Q: What does LDA give for a bilayer of MoSSe (S-Mo-Se from the bottom) on MoSe2 midway between AbA BcB and AbA CaC stacking (bottom-up stacking notation, uppercase anions, strained into a commensurate 1×1 cell) (remark: not checked against measurements)?
A: The energy relative to AbA BcB stacking is 26.14 meV per unit cell, the interlayer spacing between the facing atomic planes is 3.084 Å and the electrostatic potential step (vacuum above minus below) is 591.3 mV.

Task: estimate the HSE06-D3(BJ) on r2SCAN+rVV10 geometries result for a bilayer of WSSe (S-W-Se from the bottom) on MoSe2 in AbA AbA stacking (sites lettered from the bottom, anions in capitals, strained to a common lattice) (remark: not checked against measurements; sensitive to the layer spacing, which this method didn't relax).
Answer: energy relative to AbA BcB stacking 137.59 meV per unit cell